{"compound": "the reaction MoBr4* + Al* → MoBr3* + AlBr* on Mo(110)", "method": "RPBE//rev-vdW-DF2", "remark": "close to its periodic image, so may depend on the cell's size; a reactant or product has no intact minimum; further bonds break past the saddle", "activation energy Ea (reference: reactants adsorbed separately) [eV]": 0.45}
{"compound": "CH3C(CH2)C(C)CH2* + O* → CH2C(C)C(CH2)CH2* + OH* step on the (10-15) surface of Ru", "method": "RPBE//rev-vdW-DF2", "remark": "the barrier may be too low, as DFT didn't follow the whole path", "activation energy Ea (reference: reactants adsorbed separately) [eV]": 1.85}
{"compound": "reaction TiBr* + H* → Ti* + HBr* on Si-terminated C54-TiSi2(111)", "method": "r2SCAN+rVV10//rev-vdW-DF2", "remark": "the same calculation in rev-vdW-DF2 missed its lab check; the top lies below the separated reactants or products", "activation energy Ea (reference: reactants adsorbed separately) [eV]": 2.23}
{"compound": "reaction Ni(CH2CHCH2)(Cp)* + H* → Ni(CH2CHCH2)* + CpH* on Ni/Si-terminated NiSi(111)", "method": "optB88-vdW//rev-vdW-DF2", "remark": "the same calculation in rev-vdW-DF2 missed its lab check; the path may rise further; the barrier may be far too high, as the path may not begin at the reactant's lowest pose; only an estimate, as no saddle converged", "activation energy Ea (reference: reactants adsorbed separately) [eV]": 1.73}
{"compound": "reaction Ru(acac)* + H* → Ru* + Hacac* on Ru/Si-terminated CsCl-type RuSi(110)", "system": "Hacac: acetylacetone (enol), acac: acetylacetonate", "method": "rev-vdW-DF2", "remark": "this method missed its lab check; only an estimate, as no saddle converged", "activation energy Ea (reference: reactants adsorbed separately) [eV]": 1.61}
{"compound": "reaction TaCl5* + SiH3* → TaCl4* + SiH3Cl* on the Si-terminated TaSi2(10-12) surface", "method": "r2SCAN+rVV10//rev-vdW-DF2", "remark": "the same calculation in rev-vdW-DF2 missed its lab check; the barrier may be far too high, as the path may not begin at the reactant's lowest pose; further bonds break past the saddle", "activation energy Ea (reference: reactants adsorbed separately) [eV]": 1.08}
{"compound": "CH3NC(CH3)O* + O* → CH3C(O)NCH2* + OH* step on the (111) surface of Ir", "method": "r2SCAN+rVV10//rev-vdW-DF2", "remark": "the same calculation in rev-vdW-DF2 missed its lab check", "activation energy Ea (reference: reactants adsorbed separately) [eV]": 1.58}
{"compound": "the reaction CH3CH* + O* → CH3C* + OH* on W(110)", "method": "rev-vdW-DF2", "remark": "this method missed its lab check", "activation energy Ea (reference: reactants adsorbed separately) [eV]": 1.18}
{"compound": "RuCl2(CO)3* + Al* -> RuCl(CO)3* + AlCl* step on the Al-terminated RuAl(100) slab", "method": "optB88-vdW//rev-vdW-DF2", "remark": "the same calculation in rev-vdW-DF2 missed its lab check; a lower minimum lies just before the saddle; the top lies below the separated reactants or products", "activation energy Ea (reference: reactants adsorbed separately) [eV]": -0.11}
{"compound": "surface reaction Mo(OH)* + H* → Mo* + H2O* on the Si-terminated Mo3Si(110) surface", "method": "r2SCAN+rVV10//rev-vdW-DF2", "remark": "the same calculation in rev-vdW-DF2 missed its lab check; the saddle is only one stage's, and another may be higher; DFT didn't follow the whole path", "activation energy Ea (reference: reactants adsorbed separately) [eV]": 1.86}
{"compound": "reaction Ni(CH2CHCH2)(Cp)* + H* → Ni(Cp)* + CH3CHCH2* on Ni(111)", "method": "r2SCAN+rVV10//rev-vdW-DF2", "remark": "the same calculation in rev-vdW-DF2 missed its lab check; the path may rise further; a much lower path may exist; only an estimate, as no saddle converged", "activation energy Ea (reference: reactants adsorbed separately) [eV]": 1.15}
{"compound": "the reaction Al(CH3)2Cl* + RhCl(PF3)2* → Al(CH3)2Cl2* + Rh(PF3)2* on Al/Rh-terminated RhAl(110)", "method": "r2SCAN+rVV10//rev-vdW-DF2", "remark": "the same calculation in rev-vdW-DF2 missed its lab check; only an estimate, as no saddle converged; further bonds break past the saddle", "activation energy Ea (reference: reactants adsorbed separately) [eV]": 1.47}
{"compound": "reaction MoCl4* + SiCl3* → MoCl3* + SiCl4* on Si-terminated hexagonal MoSi2(10-11)", "method": "optB88-vdW//rev-vdW-DF2", "remark": "the same calculation in rev-vdW-DF2 missed its lab check; the surface itself rearranges; only an estimate, as no saddle converged; further bonds break past the saddle", "activation energy Ea (reference: reactants adsorbed separately) [eV]": 0.33}
{"compound": "the reaction ScCp2Cl* + AlI2* → ScCp2* + AlClI2* on Al/Sc-terminated Al3Sc(111)", "method": "optB88-vdW//rev-vdW-DF2", "remark": "the same calculation in rev-vdW-DF2 missed its lab check", "activation energy Ea (reference: reactants adsorbed separately) [eV]": 0.36}
{"compound": "NbBr5* + H* -> NbBr4* + HBr* step on the Si-terminated NbSi2(10-12) slab", "method": "RPBE//rev-vdW-DF2", "remark": "a lower path, on which other bonds change too, may exist; probably too high; only an estimate, as no saddle converged; further bonds break past the saddle", "activation energy Ea (reference: reactants adsorbed separately) [eV]": 1.37}
{"compound": "reaction of adsorbed cyclo[CCH(O)CH2CH2CCHCH2CH] with adsorbed O to adsorbed cyclo[CCH(O)CH2CH2CCHCHCH] and OH on Rh(211)", "method": "r2SCAN+rVV10//rev-vdW-DF2", "remark": "the same calculation in rev-vdW-DF2 missed its lab check; the slab's lower magnetic state isn't used", "activation energy Ea (reference: reactants adsorbed separately) [eV]": 1.49}
{"compound": "the reaction Al(CH3CH(CH2)CH3)3I* + TiI3* → Al(CH3CH(CH2)CH3)2I* + Ti(CH3CH(CH2)CH3)I3* on Al-terminated Al3Ti(110)", "method": "r2SCAN+rVV10//rev-vdW-DF2", "remark": "the same calculation in rev-vdW-DF2 missed its lab check; may include the slab's own magnetism; only an estimate, as no saddle converged", "activation energy Ea (reference: reactants adsorbed separately) [eV]": 1.15}
{"compound": "reaction TaF5* + AlI2* → TaF4* + AlFI2* on the Al-terminated Al3Ta(110) surface", "method": "optB88-vdW//rev-vdW-DF2", "remark": "the same calculation in rev-vdW-DF2 missed its lab check", "activation energy Ea (reference: reactants adsorbed separately) [eV]": 0.10}
{"compound": "reaction of adsorbed Ta(CH3O)2N with adsorbed H to form adsorbed Ta(CH3O)N and CH3OH on the N-terminated (10-11) surface of ε-TaN", "method": "optB88-vdW//rev-vdW-DF2", "remark": "the same calculation in rev-vdW-DF2 missed its lab check; the saddle is only one stage's, and another may be higher; DFT didn't follow the whole path", "activation energy Ea (reference: reactants adsorbed separately) [eV]": 2.59}
{"compound": "reaction RhH* + H* → Rh* + H2* on Si-terminated MnP-type RhSi(011) (axes b < a < c)", "method": "RPBE//rev-vdW-DF2", "remark": "the saddle is only one stage's, and another may be higher; DFT didn't follow the whole path", "activation energy Ea (reference: reactants adsorbed separately) [eV]": 0.95}
{"compound": "the reaction AlH(CH3)2I* + Cu* → Al(CH3)2I* + CuH* on Al-terminated θ-CuAl2(001)", "method": "optB88-vdW//rev-vdW-DF2", "remark": "the same calculation in rev-vdW-DF2 missed its lab check; the surface itself rearranges; only an estimate, as no saddle converged", "activation energy Ea (reference: reactants adsorbed separately) [eV]": 0.98}
{"compound": "PtCl* + H* → Pt* + HCl* on the Si-terminated PtSi(011) surface (lattice parameters b < a < c)", "method": "r2SCAN+rVV10//rev-vdW-DF2", "remark": "the same calculation in rev-vdW-DF2 missed its lab check; only an estimate, as no saddle converged", "activation energy Ea (reference: reactants adsorbed separately) [eV]": 2.04}
{"compound": "reaction NiCl2* + SiI3* → NiCl* + SiClI3* on the Si-terminated NiSi2(111) surface", "method": "RPBE//rev-vdW-DF2", "remark": "only an estimate, as no saddle converged", "activation energy Ea (reference: reactants adsorbed separately) [eV]": 0.35}
{"compound": "reaction H2* + O* → OH* + H* on Mo/N-terminated β-Mo2N(001)", "method": "rev-vdW-DF2", "remark": "this method missed its lab check", "activation energy Ea (reference: reactants adsorbed separately) [eV]": 0.55}